Q: What does PBEsol give for Bi substituting for Ge in GeSi4C (P3m1) (under -2% of biaxial strain in the (0001) plane (on the ordered crystal's own axes), 1 in 4)?
A: The energy of substitution is 1.92 eV.

Task: estimate the PET-MAD-S 1.6 (machine-learned potential) result for the point defect S_Se (site 1 of 3) in Sb2TeSe (P3m1) (1 of 12 replaced) (remark: doubtful: it includes the strain energy of another functional's geometry).
Answer: energy of substitution 0.16 eV